Computed values

Ir5Ru(010) slab (space group C2/m), 4.0 Å slab
functional: DFT (LDA)
work function: 5.17 eV

Al2CoNi2Ti(010) slab (space group Amm2), 4.0 Å slab
functional: DFT-PBEsol
work function: 4.38 eV

ruthenium metal (Ru) (space group Fm-3m), (111) face, 6.5 Å slab
functional: RPBE
work function: 4.88 eV
experiment: Ru (P63/mmc): work function 4.5 eV

AsCu2(100) slab (space group P4/nmm), 5.6 Å slab
functional: r2SCAN+rVV10
work function: 4.88 eV

Al2NbRu4Ti(10-10) slab (space group R-3m), 3.7 Å slab
functional: DFT-r2SCAN
work function: 4.24 eV

Pb4S5Sn(100) slab (space group I4/mmm), 6.3 Å slab
functional: DFT-PBE
work function: 3.89 eV

NiPtSi2, (010) thin film, slab thickness of about 12 Å, indexed in the ordered cell, Pt atoms nearest the surface replaced with Pd
functional: DFT-PBEsol
work function: 4.42 eV

B4Fe2Mo(001) slab (space group Immm), 12.5 Å slab
functional: DFT-PBEsol
work function: 4.68 eV

sodium hyperoxide (NaO2), (010) thin film, roughly 8 Å in thickness, outermost O sites occupied by C
functional: optB86b-vdW
work function: 3.25 eV

ZrMoSi (space group Fmmm), (110) surface, 8.8 Å film
functional: DFT-PBEsol
work function: 3.92 eV

Fe3Pt, (111) thin film, roughly 11 Å in thickness, outermost Fe sites occupied by Ru
functional: DFT-PBEsol
work function: 5.35 eV

molybdenum hemicarbide (Mo2C) (space group P-3m1), (11-20) face, 4.6 Å slab
functional: DFT-PBE
work function: 3.97 eV
experiment: Mo2C (phase not stated): work function 4.74 eV

AlSiY(110) slab (space group Cmcm), 3.7 Å slab
functional: WC
work function: 2.83 eV

B2AlAsSb2 (space group P3m1), (11-20) surface, 5.7 Å film
functional: DFT-PBEsol
work function: 5.08 eV

S8SnZr3 (space group P-3m1), 2D slab, 3 ML
functional: WC
remark: doubtful
work function: 6.49 eV

Co2Fe3Ni(010) slab (space group Cmmm), 17.5 Å slab
functional: DFT-PBE
work function: 4.70 eV

C14 Laves phase Fe2Nb(10-10) slab, 4.1 Å slab
functional: DFT-PBEsol
work function: 4.35 eV

CoNiAl2 (space group P4/mmm), (110) surface, 7.9 Å film
functional: DFT-r2SCAN
work function: 4.88 eV

KMnS2(001) slab (space group C2/c), 4.9 Å slab
functional: RPBE+U
work function: 4.68 eV

GeS4Se4Ti3, 2D slab
functional: DFT (LDA)
remark: doubtful
work function: 5.76 eV

FeB-type titanium monosilicide(010) slab, 5.4 Å slab
functional: DFT-PBEsol
work function: 4.15 eV

C3Ta2Zr(010) slab (space group Immm), 6.8 Å slab
functional: DFT-PBE
work function: 3.34 eV

BaO6PbS(110) slab (space group F-43m), 5.9 Å slab
functional: optB86b-vdW
remark: doubtful: the cells may differ in a second way, such as a distortion that only some of them made, so their differences needn't come from the stated change
work function: 4.17 eV

ordered Sc0.6In0.4N(100) slab (space group C2/m), 4.6 Å slab
functional: HSEsol
work function: 5.41 eV

S2Se2TaTi (space group C2/m), 2D slab, 2 ML
functional: DFT (LDA)
work function: 5.37 eV

NbO4W(100) slab (space group Cmmm), 14.0 Å slab
functional: DFT-r2SCAN
work function: 4.88 eV

Al2CaSi2(11-20) slab (space group P-3m1), 6.2 Å slab
functional: RPBE
work function: 4.07 eV

nickel diarsenide (NiAs2), (111) thin film, ~10 Å thick
functional: WC
work function: 4.79 eV

ZrWTe8 (space group P422), (110) surface, 9.1 Å film
functional: DFT-PBEsol
work function: 4.05 eV

ZrSnSe4 (space group P2/m), sheet, 2 layers
functional: optB88-vdW
work function: 6.23 eV

MoSi2Ti(100) slab (space group Imm2), 4.6 Å slab
functional: DFT (LDA)
work function: 4.18 eV

FeSi-type RuSi (space group P213), (001) surface, 16.6 Å film
functional: PBE0
work function: 4.79 eV